## CH3PCl3 [P1]
r2SCAN results
ρ: 1.58 g/cm³
signed distance to the hull of all other phases (positive above): 4 meV/atom
crystal binding energy relative to isolated atoms: 3.27 eV atom⁻¹